First-principles data

## HfPtSi [No. 216], -0.75% (111) biaxial strain
PBEsol results
polycrystalline longitudinal elastic wave velocity vl: 4.768 km/s
isotropic aggregate VS: 2.422 km/s
Debye temperature from elastic wave velocities: 306.7 K